At the r²SCAN level, a Zn atom (bonded to 4 O; 2.96 Å from the defect) at an O vacancy holding two H (charge +2; as one H on metal and a hydroxyl; the missing O was bonded to 2 In and 1 Ga; nearest metals Ga at 1.9 Å, In at 2.0 Å, In at 2.3 Å, Ga at 3.3 Å and Zn at 3.6 Å) in amorphous InGaZnO4 (cooled at 3 K/ps) (remark: such values missed their lab check; a learned potential made the glass) shows a nuclear quadrupole coupling constant C_Q of ⁶⁷Zn of 31.4 MHz and an asymmetry parameter η of the electric field gradient tensor of 0.69.

According to transition-state theory on rev-vdW-DF2//r²SCAN+rVV10, the reaction [C2H5O]* + MoCl5 → Cl* + [C2H5O]MoCl4 at a full inhibitor layer of ethanol (bound by EtOH + OH* → C2H5O* + H2O; 3.4 per nm²), less one molecule per cell, on a-SiO2 (4.1 OH/nm²) (1.45 nm² periodic slab, gas held at 10 Pa) (remark: not checked against measurements; one patch of a glass that a learned potential made; the slab has a lower form; with estimated vibrations) has a log k (base 10, k in s⁻¹) for the surface reaction from the adsorbed state at 400 °C of 2.6.

At the optB88-vdW//r²SCAN+rVV10 level, the reaction [C7H5O]* + HfCp(NMe2)3 → NMe2* + [C7H5O]Hf(C5H5)(NMe2)2* (HfCp(NMe2)3 = (cyclopentadienyl)tris(dimethylamido)hafnium) at a full inhibitor layer of benzaldehyde (bound by benzaldehyde → C7H5O* + ½ H2; 2.5 per nm²), less one molecule per cell, on clean Ru(0001) (1.57 nm² surface unit cell) (remark: not checked against measurements; an unconfirmed saddle) shows a transition-state energy relative to the separated reactants of 0.20 eV and an ETS − EIS, with the adsorbed state as initial state (IS) of 1.48 eV.

According to r²SCAN ΔSCF on r²SCAN+rVV10 geometries, a C atom (bonded to H and 3 F) of intact adsorbed CHF3 on surface-hydroxylated m-HfO2(-111) (2.3 OH_t and 2.3 OH_br per nm²) (adsorbate coverage of 0.76 per nm²) (remark: not checked against measurements; less sure, as electrons probably drifted into a level that the hole pulls down) has a ΔBE(C 1s) vs. C bonded to H and 3 F in CHF3(g) of -1.40 eV and a final-state (screening) part of the C 1s shift (relative to C bonded to H and 3 F in gaseous CHF3) of -1.52 eV.

At the r²SCAN ΔSCF on r²SCAN+rVV10 geometries level, a C atom (in C6H10; bonded to 2 H and 2 C; one of 2 alike) of reacted 3-hexyne (inserted into a surface Si-Si bond) on Si(100)-(2×1) with two H atoms per dimer, one at each end (adsorbate coverage of 0.85 per nm²) (remark: not checked against measurements; other products may be lower) shows a core-level C 1s binding-energy shift (relative to C bonded to 2 H and 2 C in gaseous hexyne) of -1.78 eV, an initial-state part of the C 1s shift (relative to C bonded to 2 H and 2 C in gaseous hexyne) of 0.02 eV and a final-state (screening) part of the C 1s shift (relative to C bonded to 2 H and 2 C in gaseous hexyne) of -1.80 eV.